Computed values

r2SCAN run on tetragonal TaCoIr2 [P4/mmm] finished: modulus of elasticity in shear = 160 GPa, Young's modulus = 403 GPa
r2SCAN run on Pr3SbSe3 [R3c] finished: modulus of elasticity in shear = 35 GPa, Young's modulus = 89 GPa
r²SCAN+rVV10 run on trigonal Sc2HfN3 [P-3m1] finished: modulus of elasticity in shear = 184 GPa, Young's modulus = 439 GPa
r2SCAN run on tetragonal Mn5GaSi [P4/nmm] finished: modulus of elasticity in shear = 68 GPa, Young's modulus = 168 GPa
r2SCAN run on monoclinic Ti2V2Mo6ZnGe3C8 [Cm] finished: modulus of elasticity in shear = 128 GPa, Young's modulus = 323 GPa
r2SCAN run on hexagonal Cm3O [P6322] finished: modulus of elasticity in shear = 32 GPa, Young's modulus = 83 GPa
r2SCAN run on tetragonal Fe3Ga2 [P4/mmm] finished: modulus of elasticity in shear = 71 GPa, Young's modulus = 184 GPa
r2SCAN run on BaCeTiN3 [P21/c] finished: modulus of elasticity in shear = 41 GPa, Young's modulus = 106 GPa